Simulation summary

YScO3 (space group Pm-3m) by r2SCAN meta-GGA => ΔE (vs. R-3c phase) 408.9 meV atom⁻¹